compound; functional; remark; result
PdSe2/MoSe2 van der Waals heterostructure; r2SCAN+rVV10 with HSE06 band edges; this method failed a lab check: barrier for holes; Ev(MoSe2) - Ev(PdSe2) 0.328 eV
ZnPS3/ZrSSe van der Waals heterostructure; r2SCAN+rVV10 with HSE06 band edges; this method failed a lab check: barrier for holes; Ev(ZrSSe) - Ev(ZnPS3) 0.448 eV